* amorphous Ga-Zn oxide (Ga:Zn = 5:1), Ga atom (bonded to 5 O; 2.55 Å from the defect) at an O vacancy holding two H (charge +2; as one H on metal and a hydroxyl; the missing O was bonded to 3 Ga; nearest metals Ga at 1.8 Å, Ga at 1.8 Å, Ga at 2.5 Å, Ga at 3.3 Å and Ga at 3.4 Å): r2SCAN (remark: such values missed their lab check; a learned potential made the glass) ⁷¹Ga NMR quadrupolar coupling parameter C_Q 9.1 MHz, EFG tensor asymmetry 0.85
* V_O in amorphous Ga-Sn-Zn-O (Ga:Sn:Zn = 1:2:4 at. ratio), mean over sites: r2SCAN (remark: a learned potential made the glass; not checked against measurements) Em,min for one vacancy hop, q = +2 0.64 eV
* rhombohedral lanthanum aluminum oxide (No. 167), chlorine interstitial defect (Cl_{i}), with the pure elements as reservoirs: rev-vdW-DF2 with HSE06 band edges (remark: a lower state may be missing; the guest may have taken a host atom's site; not checked against measurements) formation energy for EF in the middle of the band gap 6.35 eV, defect charge state q (EF at midgap) 1 e
* CdZrO3 in its perovskite form, stress-free, space group R3c, pseudocubic axes a ≤ b ≤ c: PBEsol (remark: the same calculation in r2SCAN+rVV10 missed its lab check) fractional soft-mode contribution to ε_ion along a 0.15, fractional soft-mode contribution to ε_ion along b 0.15
* amorphous indium-gallium oxide (1:2 In:Ga), H atom (of a hydroxyl; nearest O at 0.982 and 2.06 Å; its O has Ga at 1.94 Å (which has 4 O), Ga at 2.04 Å (6 O), In at 2.46 Å (3 O)) at interstitial H (charge -1; as a hydroxyl; nearest metals Ga at 2.5 Å, Ga at 2.6 Å, In at 2.9 Å, In at 3.1 Å and Ga at 3.3 Å): HSE06 on r²SCAN geometries (remark: such values missed their lab check, which had only other elements; a learned potential made the glass; it may ionize in a larger cell; metals trap two of the electrons, and in HSE06 such forms are almost never as stable as charge +1) nuclear quadrupole coupling constant C_Q of ²H 0.250 MHz, EFG tensor asymmetry 0.03
* reaction 5 Ti(CH3)2Cp2(g) + 3 SiH3CH3(g) → Ti5Si3(s) + 10 CpH(g) + 13/2 C2H4(g) + 6 H2(g): ωB97M(2) with measured sublimation enthalpies and rev-vdW-DF2's formation energy of the solid (remark: the same calculation in ωB97M-V missed its lab check) 298 K reaction enthalpy 10.00 eV
* near-interface O vacancy in SiO2/Ge(001), 0.5 Å into the amorphous SiO2 from interface 1, total charge 0, reaction: Si-Ge + H2 → Si-H + H-Ge: r2SCAN (remark: one path at one site in one model; an end point may not be fully relaxed; may include a change elsewhere in the stack; the path dips below its start; the reactants have a lower arrangement; not checked against measurements) energy difference between final and initial states, E_f − Ei -0.71 eV
* A-type lanthanum(III) oxide, complex formed by a vacant lanthanum site and nitrogen substituting for oxygen (Va_{La}–N_{O}), charge +2, at a 4-fold site of O, C1 symmetry, local vibrational mode: the 3rd highest of 3: r2SCAN (remark: its lab check passed, but had no case like this) Δω_harm (¹⁴N → ¹⁵N at the defect N) -5.4 cm^-1
* N* on Cu(110), 1.8 N atoms/nm², most stable site: rev-vdW-DF2 lowest of three vibrational eigenfrequencies with only the N atom free to move 323 cm^-1, ν_mid(N) (middle of 3 modes, fixed host) 356 cm^-1, highest of the three N normal-mode frequencies in a rigid host 406 cm^-1
* Ta2O5 (amorphous), reaction Ta-O + H2S → Ta-SH + H-O of one molecule with one Ta-O bond, at one 1.9 Å bond picked as typical, with the attacked Ta bonded to 6 O, and the leaving O to 2 Ta at an angle of 141° to the bond: r²SCAN+rVV10 (remark: this method missed its lab check on reaction energies; a learned potential made the glass; other bonds change too; the search is unsure in glasses with a metal; the attacked bond doesn't fully break) E(product) − E(empty glass) − E(free molecule) 1.60 eV
* Be/Si co-substituted wurtzite AlN with cation-site fractions of 8.33% Be and 8.33% Si, stress-free, one quasi-random Al40Be4Si4N48 cell: HSE06 on r²SCAN+rVV10 geometries (remark: this method missed its lab check) calculated energy gap (counting any defect levels) 5.3 eV
* twin boundary in TaN (WC-type, twin plane (22-41)): PBEsol + Landauer transport (remark: the same calculation in r2SCAN missed its lab check on pure metals' clean boundaries; sensitive to the cell, as the crystal has few channels) specific resistance (resistance × area) 59.1 fΩ m², average electron reflection coefficient 72.6 %, area-normalized Landauer conductance 0.01227 ×10¹⁵ S/m²
* diamond cubic silicon, complex formed by a carbon interstitial defect and a substitutional germanium impurity (C_{i}–Ge_{Si}), net spin 1 μB at charge +1 and 0 μB at charge 0: r2SCAN (remark: from an extrapolated curve; such barriers missed their lab check, and real ones can be far lower) classical hole-capture energy barrier from the crossing of the configuration-coordinate curves, initial charge 0 0.01 eV
* homogeneous gas-phase protolytic reaction between IrH(CO)4 and HI producing IrI(CO)4 and H2: PW6B95-D3(BJ) on a saddle from the learned potential OrbMol-v2 (remark: not checked against measurements; DFT didn't confirm this saddle) electronic energy of the singlet transition state relative to the separated reactants 126.0 kJ mol⁻¹
* atomic H adsorbed on Ni/Si-terminated NiSi(111) precovered with 2.6 H per nm², 1.16 nm² cell: optB88-vdW//rev-vdW-DF2 (remark: the same calculation in rev-vdW-DF2 missed its lab check on clean surfaces) ΔE_form, H2(g) reference -0.23 eV, ΔE_ads relative to the clean surface (positive = weaker adsorption) 0.39 eV
* c-boron nitride, lead substituting for boron (Pb_{B}): DD-RSH-CAM (remark: spin-orbit coupling matters here, and is left out; not converged with the cell's size; this method missed its lab check) (+/0) donor level above the valence band 5.48 eV, (+/0) donor level below the conduction band 1.06 eV
* In-Ga-Zn oxide (amorphous, 2:1:3 metal atomic ratio), In atom (bonded to 5 O; 3.70 Å from the defect) at interstitial H (charge -1; as H on metal; nearest metals Zn at 1.7 Å, Zn at 1.8 Å, Zn at 1.9 Å, Ga at 3.5 Å and In at 3.5 Å): r2SCAN (remark: such values missed their lab check, which had only other elements; a learned potential made the glass; usually not the lowest form at this charge; includes a lasting rearrangement of the glass) ¹¹⁵In NQCC (C_Q) 302 MHz, EFG tensor asymmetry 0.79
* monoclinic ZrO2 (P21/c), N on O's site next to N on O's site, charge +2, spin 1, on the O site with 3 Zr at a mean 2.09 Å and the O site with 3 Zr at a mean 2.09 Å, about C1 symmetry, nucleus: Zr with 6 O at 2.03 to 2.31 Å and 1 N at 2.35 Å, 3.13 Å from the atom with the most spin: r²SCAN on HSE06 geometries (remark: the ground state is unsure; the isotropic part lacks core polarization; in a test radical the isotropic part was over 25% off the all-electron value) anisotropic component (A∥ − A_iso)/2 of the ⁹¹Zr hyperfine tensor -3.63 MHz
* beta-Ga2O3 (C2/m), Hf on Ga's site next to Li on Ga's site, in its lowest form at each charge: HSE06 (remark: the supercell may bias an open shell's anisotropy; its two charges lie on unlike sites or axes; not checked against measurements) ε(+1/0) − E_VBM at ΔV/V = -1.5% (hydrostatic) 0.871 eV, ε(+1/0) − E_VBM at ΔV/V = +1.5% (hydrostatic) 0.853 eV, thermodynamic transition level ε(+1/0) relative to the valence band maximum under -2% biaxial strain in the (001) plane 0.816 eV, thermodynamic transition level ε(+1/0) relative to the valence band maximum under +2% biaxial strain in the (001) plane 0.840 eV, Fermi level above EV at which the stable charge state changes between +1 and 0, at -1% strain under uniaxial stress along [100] 0.852 eV, Fermi level above EV at which the stable charge state changes between +1 and 0, at +1% strain under uniaxial stress along [100] 0.874 eV
* gaseous TeMe(NiPr2), name: (diisopropylamido)(methyl)tellurium: binary-encounter-Bethe (BEB) theory on G0W0 levels//ωB97X-D3(BJ) (remark: not checked against measurements) electron-impact ionisation rate coefficient for Maxwellian electrons at kT = 2 eV 1.6e-15 m³/s, electron-impact ionisation rate coefficient for Maxwellian electrons at kT = 3 eV 9.4e-15 m³/s, electron-impact ionisation rate coefficient for Maxwellian electrons at kT = 5 eV 5e-14 m³/s, electron-impact ionisation rate coefficient for Maxwellian electrons at kT = 10 eV 2.3e-13 m³/s
* W_5/graphene, lowest form found, unreacted with the surface: PBEsol (remark: the same calculation in r2SCAN+rVV10 missed its lab check) cluster binding energy per atom vs. separated adatoms on the surface (positive = bound) 4.28 eV, energy to remove one atom from the cluster as an isolated adatom 5.55 eV, formation energy per atom relative to the bulk metal 3.83 eV, cohesive energy per atom of the adsorbed cluster, including its bonding to the surface, vs. free atoms (positive = bound) 5.31 eV, ΔE of fission into supported clusters of size 3 and 2 6.83 eV
* intermediate in the aqueous cleavage of the Si-O bond of Si(OH)-O at a corner of the cube Si8O12, whose other corners bear H (a cluster model of SiO2) by HF with H3O⁺, 3 further explicit waters, etchant at 1 mol/L, its parts already together, associative path; at this point: adduct: ωB97M-V/SMD//B3LYP-D4 Si–O(leaving group) Wiberg bond index 0.67, IAO charge on the central Si atom 1.92 e, IAO charge on the leaving O -1.01 e, Si-F Wiberg bond order (new bond) 0.43
* interstitial H in amorphous In-Nb oxide (In:Nb = 5:1), 12 sampled sites that can trap electrons, Fermi level at the conduction band minimum: r2SCAN (remark: a learned potential made the glass; not checked against measurements; single trapped electrons weren't searched, and may be lower in hybrids) sites stable in the +1 charge state, as a share of all sites 100 %
* activated complex through which SiHCl(CH2CH3)2 and Zn(C2H5)2 exchange ligands in the gas phase to form SiH(CH2CH3)3 and Zn(C2H5)Cl, singlet path: ωB97X-D3(BJ) absolute value of the imaginary frequency 239 cm^-1, Si···Zn separation in the additional bonding contact between the reactants 2.71 Å, Si-Zn Mayer bond order (extra bond between the reactants) 0.13, Hirshfeld charge of the first reactant fragment -0.07 e
* amorphous gallium-zinc oxide (1:2 Ga:Zn), Ga atom (bonded to 4 O at 1.81 to 1.98 Å), defect-free, quenched sample 7: LAK on r²SCAN geometries (remark: such values missed their lab check; a learned potential made the glass) ⁷¹Ga NMR quadrupolar coupling parameter C_Q 23.2 MHz
* low-density amorphous structure of InGaZnO4 at 5.24 grams per cubic centimetre, Ga atom (bonded to 4 O; to 5 O without the defect; 2.35 Å from the defect) at an O vacancy (charge +2; the missing O was bonded to 1 In, 1 Ga and 1 Zn; nearest metals Ga at 2.4 Å, In at 2.5 Å, Zn at 2.6 Å, Ga at 2.8 Å and Zn at 3.3 Å): r2SCAN (remark: such values missed their lab check; a learned potential made the glass) ⁷¹Ga NMR quadrupolar coupling parameter C_Q 13.9 MHz, EFG tensor asymmetry 0.56
* In-Ga-Zn oxide (amorphous, 5:1:6 metal atomic ratio), O atom (bonded to 2 In and 2 Zn; to 3 In and 1 Zn without the defect; 3.22 Å from the defect) at interstitial H (charge -1; as a hydroxyl; nearest metals Zn at 2.3 Å, Zn at 2.4 Å, Zn at 2.5 Å, In at 2.9 Å and Zn at 2.9 Å): r2SCAN (remark: not checked against measurements; a learned potential made the glass; it may ionize in a larger cell; metals trap two of the electrons, and in HSE06 such forms are almost never as stable as charge +1; includes a lasting rearrangement of the glass; without the cell's charged background, about 0.2 eV higher per unit of positive charge; with the core hole its sign may differ) initial-state ΔBE(O 1s) vs. the O mean in the defect-free film -0.10 eV, change in the atom's initial-state O 1s binding energy on introducing the defect 0.28 eV
* aqueous cleavage of the Ga-O bond of Ga(OH)2(H2O)-OZn(OH)(H2O)2 (a cluster model of an oxide of In, Ga, Zn or Sn, such as IGZO or ITO) by oxalic acid, 3 further explicit waters, etchant at 1 mol/L, a path on which the metal first binds the new group: r²SCAN-D4/SMD//B3LYP-D4 (remark: this method missed its lab check; no saddle was found, so a constrained structure stands in for it; in ωB97M-V/SMD it lies below a neighboring minimum, so is no barrier from that side; includes the metal's uptake of water; the metal may hold too few waters; forms with a further bridge, which can be much lower, were left out) G(TS2) − ΣG(isolated reactants) for the Ga–O bond-forming step at 25 °C -64.8 kJ mol⁻¹
* a free-standing (010) film of 6 cation layers cut from polar orthorhombic (Pca21) ZrO2, polar axis c, 2×1 cell, bare, doped with 2 Gd for Zr and 1 O vacancy per 54 Å² cell, dopants in the second cation layer: r²SCAN on r²SCAN+rVV10 geometries (remark: the same calculation in r2SCAN+rVV10 missed its lab check; the doped film is only metastable; the doped film is only metastable with the dopants in the middle; includes a rearrangement of a face with the dopants in the middle) dopant segregation energy relative to the middle of the slab (negative = favorable) 0.217 eV per Gd
* the reaction CH3CH2OH* → CH2CH2OH* + H* on Pt(111): r²SCAN+rVV10//rev-vdW-DF2 (remark: the same calculation in rev-vdW-DF2 missed its lab check) forward barrier Ea,fwd, referenced to the adsorbed reactant 0.68 eV, transition-state energy referenced to the vapor-phase reactant -0.19 eV
* alpha-quartz silicon dioxide (No. 154), iridium interstitial defect (Ir_{i}), charge 0, spin 1/2, about C1 symmetry, nucleus: O with 2 Si at 1.61 to 1.63 Å, 2.71 Å from the atom with the most spin: HSE06 ¹⁷O A-tensor eigenvalue of smallest magnitude -39.6 MHz, principal component of A(¹⁷O) with the second-largest magnitude -39.7 MHz, ¹⁷O HFC principal value Aii (greatest in magnitude) -55.9 MHz, core correction A1c to the ¹⁷O Fermi-contact hyperfine coupling 3.47 MHz
* the gas-phase protolysis InCp + CH3OH → In(CH3O) + CpH: r²SCAN-D4//ωB97X-D3(BJ) ΔrH(298 K) 70.4 kJ mol⁻¹